Calculated properties

[PET-MAD-S 1.6 (machine-learned potential)] lanthanum thallium carbide La3TlC in Pm-3m, no. 221: bulk elastic modulus = 63 GPa